When a 2D sheet of CdI2-type hafnium diselenide (1 layer) is calculated with HSE06@PBE, the ionization potential is 5.92 eV.

We ran DFT (PBE) on the (100) surface of SrCa2MgPb2 (Pmn21) (7.6 Å film) and found that its ionization potential is 3.43 eV.